Simulation summary

1. TaNb3C4 (Cmmm), dilute Si solute: r2SCAN meta-GGA solution energy of Si 2.17 eV, heat of solution of silicon at its solubility limit 2.76 eV, V(cell with one Si solute) − V(pristine cell) -4.1 Å³
2. cubic ordered W0.5Mo0.5 (No. 227), Si as a dilute alloying solute: r2SCAN meta-GGA solution energy of Si -0.07 eV, heat of solution of silicon at its solubility limit 1.23 eV, V(cell with one Si solute) − V(pristine cell) -3.6 Å³
3. Ti2TaC3 (Pnma), dilute Si solute: r2SCAN meta-GGA solution energy of Si 2.49 eV, heat of solution of silicon at its solubility limit 3.05 eV, V(cell with one Si solute) − V(pristine cell) 10.4 Å³
4. orthorhombic Ta5B6 (No. 65), Si as a dilute alloying solute: r2SCAN meta-GGA solution energy of Si 1.49 eV, heat of solution of silicon at its solubility limit 1.54 eV, V(cell with one Si solute) − V(pristine cell) 7.7 Å³
5. tetragonal MnCo8 (No. 139), Si as a dilute alloying solute: r2SCAN meta-GGA solution energy of Si -0.89 eV, heat of solution of silicon at its solubility limit 0.62 eV, V(cell with one Si solute) − V(pristine cell) -3.2 Å³
6. PtGe2 (Pnnm), dilute Si solute: r2SCAN meta-GGA solution energy of Si -0.12 eV, heat of solution of silicon at its solubility limit 0.24 eV, V(cell with one Si solute) − V(pristine cell) -2.3 Å³, E_bind(Si–vac) -0.04 eV